Task: estimate the r2SCAN+U+rVV10 result for CsFeCl<sub>4</sub> [#63].
Answer: calculated band gap E<sub>g</sub> 1.89 eV

Task: estimate the HSE06 result for K<sub>2</sub>UO<sub>4</sub> [#139].
Answer: calculated band gap E<sub>g</sub> 3.93 eV

Q: What does GW (G0W0 from HSE06) give for Cs3Sn2HO3 [P-3m1] (start: HSE06)?
A: The calculated band gap E<sub>g</sub> is 3.28 eV.

Task: estimate the r²SCAN result for LiFe<sub>4</sub>Se<sub>4</sub> [#35].
Answer: calculated band gap E<sub>g</sub> 0.44 eV